{"formula": "cubic CoPtZnZr", "sg": "F-43m", "case": "fixed ZrCoNiZn cell", "xc": "DFT (LDA)", "density of states within about 0.2 eV of the Fermi energy [states/eV per atom]": 0.774, "mean Fermi velocity ⟨v_F⟩ [10⁵ m/s]": 3.428, "spin polarisation of the electronic states near the Fermi level [%]": -5.02, "largest single-site spin moment (m_max) [μB]": 0.262}
{"formula": "hexagonal Hf3La", "sg": "P-6m2", "xc": "vdW-DF2", "density of states within about 0.2 eV of the Fermi energy [states/eV per atom]": 1.141, "mean Fermi velocity ⟨v_F⟩ [10⁵ m/s]": 2.425}
{"formula": "tetragonal CuIr2Ta", "sg": "I4/mmm", "case": "-0.8% biaxial strain parallel to (001)", "xc": "r2SCAN+SOC", "density of states within about 0.2 eV of the Fermi energy [states/eV per atom]": 0.543, "mean Fermi velocity ⟨v_F⟩ [10⁵ m/s]": 4.954, "strain energy per atom [meV per atom]": 1.402, "mean in-plane normal stress in the tension-positive convention [GPa]": -1.960}
{"formula": "orthorhombic IrRu2W", "sg": "Cmcm", "xc": "optB88-vdW", "density of states within about 0.2 eV of the Fermi energy [states/eV per atom]": 0.648}
{"formula": "CuAsSe", "sg": "P-3m1", "xc": "DFT-PBEsol", "density of states within about 0.2 eV of the Fermi energy [states/eV per atom]": 0.302}
{"formula": "cubic FeGeIrRh", "sg": "F-43m", "xc": "HISS", "density of states within about 0.2 eV of the Fermi energy [states/eV per atom]": 0.465, "spin polarisation of the electronic states near the Fermi level [%]": -70.22, "largest single-site spin moment (m_max) [μB]": 3.632}
{"formula": "Ti3Sn", "sg": "Pm-3m", "case": "+1.6% biaxial strain in the (001) plane", "xc": "BEEF-vdW", "density of states within about 0.2 eV of the Fermi energy [states/eV per atom]": 1.507, "mean Fermi velocity ⟨v_F⟩ [10⁵ m/s]": 1.898, "strain energy per atom [meV per atom]": 0.931, "mean in-plane normal stress in the tension-positive convention [GPa]": 0.421}
{"formula": "cubic Co2LiSi", "sg": "Fm-3m", "case": "fixed MnCo2Si cell", "xc": "DFT-PBEsol", "density of states within about 0.2 eV of the Fermi energy [states/eV per atom]": 0.695, "mean Fermi velocity ⟨v_F⟩ [10⁵ m/s]": 3.372, "largest single-site spin moment (m_max) [μB]": 0.000}
{"formula": "TiPtS3Se", "sg": "P3m1", "case": "+1.6% biaxial strain in the (0001) plane", "xc": "rVV10", "density of states within about 0.2 eV of the Fermi energy [states/eV per atom]": 0.347, "strain energy per atom [meV per atom]": 4.898, "mean in-plane normal stress in the tension-positive convention [GPa]": 2.363}
{"formula": "tetragonal Au2InY3", "sg": "P4/mmm", "case": "+1% biaxial strain parallel to (100)", "xc": "DFT-PBEsol", "density of states within about 0.2 eV of the Fermi energy [states/eV per atom]": 0.667, "strain energy per atom [meV per atom]": 1.282, "mean in-plane normal stress in the tension-positive convention [GPa]": 0.965}
{"formula": "trigonal AuCu3InSn", "sg": "P3m1", "xc": "DFT (r2SCAN)", "density of states within about 0.2 eV of the Fermi energy [states/eV per atom]": 0.316, "Drude plasma energy ħω_p averaged over directions [eV]": 7.135, "intraband plasma frequency ω_p (E ∥ ab) [eV]": 7.382, "Drude plasma frequency for light polarized along c [eV]": 6.611, "⟨ρλ⟩ (orientational average) [10⁻¹⁶ Ω m²]": 10.48, "ρλ figure of merit for basal-plane transport [10⁻¹⁶ Ω m²]": 9.856}
{"formula": "trigonal S2Te2VW", "sg": "P3m1", "xc": "DFT (LDA)", "density of states within about 0.2 eV of the Fermi energy [states/eV per atom]": 0.413, "spin polarisation of the electronic states near the Fermi level [%]": -44.49, "largest single-site spin moment (m_max) [μB]": 0.532}
{"formula": "Mo2P3", "sg": "P-6m2", "case": "+1.5% biaxial strain in the (0001) plane", "xc": "DFT (r2SCAN)", "density of states within about 0.2 eV of the Fermi energy [states/eV per atom]": 0.188, "strain energy per atom [meV per atom]": 6.175, "mean in-plane normal stress in the tension-positive convention [GPa]": 4.071}
{"formula": "cubic Ge2Si", "sg": "Fm-3m", "xc": "rev-vdW-DF2", "density of states within about 0.2 eV of the Fermi energy [states/eV per atom]": 0.538, "mean Fermi velocity ⟨v_F⟩ [10⁵ m/s]": 10.84}
{"formula": "orthorhombic Ir3Zn", "sg": "Cmmm", "xc": "vdW-DF-cx", "density of states within about 0.2 eV of the Fermi energy [states/eV per atom]": 0.839, "mean Fermi velocity ⟨v_F⟩ [10⁵ m/s]": 4.684}
{"formula": "CrB-type GeY", "sg": "Cmcm", "case": "-1.6% biaxial strain parallel to (001)", "xc": "HSEsol", "density of states within about 0.2 eV of the Fermi energy [states/eV per atom]": 0.403, "mean Fermi velocity ⟨v_F⟩ [10⁵ m/s]": 5.660, "strain energy per atom [meV per atom]": 7.377, "mean in-plane normal stress in the tension-positive convention [GPa]": -3.496}
{"formula": "LiPdGa2", "sg": "Fm-3m", "xc": "MS2", "density of states within about 0.2 eV of the Fermi energy [states/eV per atom]": 0.212, "mean Fermi velocity ⟨v_F⟩ [10⁵ m/s]": 11.09}
{"formula": "rhombohedral NiTe", "sg": "R-3m", "case": "+2% [1-100] uniaxial strain, lateral dimensions fixed", "xc": "r2SCAN-L", "density of states within about 0.2 eV of the Fermi energy [states/eV per atom]": 0.718, "mean Fermi velocity ⟨v_F⟩ [10⁵ m/s]": 4.739}
{"formula": "orthorhombic Al2Cu3Ni", "sg": "Cmmm", "xc": "optB88-vdW", "density of states within about 0.2 eV of the Fermi energy [states/eV per atom]": 0.370}
{"formula": "orthorhombic AgSn2Te3", "sg": "Immm", "case": "under uniaxial strain of +3% in the [010] direction", "xc": "hybrid DFT (HSE06)", "density of states within about 0.2 eV of the Fermi energy [states/eV per atom]": 0.357, "strain energy per atom [meV per atom]": 6.273, "stress along the uniaxial loading direction (positive for tension) [GPa]": 2.250}
{"formula": "hexagonal Ru2Si", "sg": "P-62m", "xc": "hybrid DFT (HSE06)", "density of states within about 0.2 eV of the Fermi energy [states/eV per atom]": 0.260}
{"formula": "hexagonal CdGa", "sg": "P-6m2", "case": "fixed MgGa cell", "xc": "hybrid DFT (HSE06)", "density of states within about 0.2 eV of the Fermi energy [states/eV per atom]": 0.352}
{"formula": "cubic AlPt3", "sg": "Pm-3m", "xc": "HISS", "density of states within about 0.2 eV of the Fermi energy [states/eV per atom]": 0.524, "mean Fermi velocity ⟨v_F⟩ [10⁵ m/s]": 4.677}
{"formula": "tetragonal AlCuPtRu", "sg": "P42/mmc", "case": "fixed PtAgCuAl cell", "xc": "HISS", "density of states within about 0.2 eV of the Fermi energy [states/eV per atom]": 0.670}